Rh$_{7}$Ga (space group No. 225), B$_{i}$[0], 32-site supercell by r²SCAN+SOC (remark: doubtful: the average over energy may be far from the value at the Fermi level itself, and can even change the other way) → average DOS within approximately ±0.4 eV of the Fermi level 0.953 states/eV per atom
Sr2AlGeAs (space group P21/m), (100) surface, 14.6 Å film by optB88-vdW → electron affinity 3.15 eV
Sc$_{2}$CuGa$_{2}$ (space group No. 12) by DFT (r2SCAN) → length of lattice vector a 9.935 Å, lattice constant b 4.128 Å, cell length c 9.760 Å
(10-10)-oriented ScPd$_{4}$Ga$_{2}$Al surface (space group No. 166), 6.3 Å thick film by DFT (PBEsol) → work function φ 4.05 eV
Sr$_{2}$Ag$_{4}$ZnSn$_{3}$ (space group No. 115), V$_{Ag}$[0] (site 2 of 3), 30-atom supercell, elemental reference states by vdW-DF3-opt2 (remark: doubtful: it includes the strain energy of another functional's geometry) → defect formation energy 0.75 eV
(0 1 0)-oriented AgInZrTe$_{3}$ surface (space group No. 11), 10.2 Å thick film by DFT (PBEsol) → mean nearest-neighbour distance 2.815 Å, separation of the film's two opposite outermost atomic planes 10.02 Å, minimum atomic pair distance r$_{min}$ 2.654 Å
(10-10)-oriented WCoGe surface (space group No. 189), 10.4 Å thick film by DFT (r2SCAN) (remark: doubtful) → mean nearest-neighbour distance 2.406 Å, separation of the film's two opposite outermost atomic planes 9.935 Å, minimum atomic pair distance r$_{min}$ 2.288 Å
Pt9ZnSn2 (space group P4/mmm), Bi substituting for Sn, 1 in 8 by r²SCAN+SOC → average DOS within approximately ±0.4 eV of the Fermi level 0.473 states/eV per atom
MnRu$_{2}$Sb (space group No. 225), Fe$_{Mn}$, 1-in-8 replacement by DFT (r2SCAN) → length of lattice vector a 6.203 Å, average distance from the impurity site to the 8 nearest atoms 2.658 Å, ΔV$_{atom}$/V$_{atom}$ -0.110 %
Ca$_{2}$H$_{3}$Br (space group No. 164) by mTASK → theoretical VBM–CBM gap 4.47 eV
Pd2AuSnSb (space group P3m1), Pb substituting for Sn, 1 in 6 by DFT (r2SCAN) → average DOS within approximately ±0.4 eV of the Fermi level 0.368 states/eV per atom
TiNb$_{3}$S$_{6}$ (space group No. 182), Pb$_{Ti}$, 1-in-4 replacement by PBEsol+DMFT → largest persistent d-electron local moment in the paramagnet 0.940 Bohr magnetons, instantaneous d-shell moment (maximum over sites) 1.664 Bohr magnetons
LaFeAl11 (space group P-1), neutral La interstitial, 26-atom cell by hybrid DFT (HSE06) → average DOS within approximately ±0.4 eV of the Fermi level 0.404 states/eV per atom
(0 0 1)-oriented CuSn$_{2}$ surface (space group No. 62), 11.7 Å thick film by DFT (r2SCAN) → work function φ 4.57 eV
(1 0 0)-oriented FeAsO$_{4}$ surface (space group No. 31), 8.7 Å thick film by DFT (r2SCAN) (remark: not the ground state) → surface energy 0.69 J m-2
Mg$_{2}$BN$_{2}$Br (space group No. 15) by hybrid DFT (HSE06) → ΔE$_{f}$ -1.17 eV/atom
(11-20)-oriented CrTiSiN surface (space group No. 160), 7.2 Å thick film by PBEsol+DMFT → largest persistent d-electron local moment in the paramagnet 3.744 Bohr magnetons, instantaneous d-shell moment (maximum over sites) 3.933 Bohr magnetons
Y$_{6}$As$_{2}$PS$_{3}$ (space group No. 2), Br$_{S}$ (site 2 of 2), 1-in-9 replacement by mBEEF → average DOS within approximately ±0.4 eV of the Fermi level 0.325 states/eV per atom
Al$_{7}$P$_{4}$Sb$_{2}$As (space group No. 1) by vdW-DF2 → orientationally averaged effective hole mass (harmonic average) 0.319 m₀, ΔE$_{mix}$ vs. R3 Al$_{7}$P$_{4}$Sb$_{3}$ and R3 Al$_{7}$P$_{4}$As$_{3}$ 5.669 meV per atom
PtNiF2 (space group R-3m), (11-20) surface, 7.0 Å film by HSE12 (remark: doubtful: this k-mesh is coarse for a metal) → work function φ 4.38 eV
Mg2ZrTiN4 (space group P2/m), neutral N vacancy (next to 3 Mg, 1 Ti and 2 Zr), 48-atom cell, from the pure elements by r²SCAN+D3(BJ) → defect formation energy 3.65 eV
Pd$_{3}$Al (space group No. 127), Ga$_{Al}$, 1-in-8 replacement by DFT (PBEsol) → ΔE$_{sub}$ 0.58 eV
CaLa$_{2}$Cu$_{3}$ (space group No. 123), Hf$_{La}$, 1-in-8 replacement by DFT (r2SCAN) → ΔE$_{sub}$ 0.12 eV
(1 0 0)-oriented Ag$_{2}$Sn surface (space group No. 139), 5.5 Å thick film by PBEsol+D3 → average DOS within approximately ±0.2 eV of the Fermi level 0.287 states/eV per atom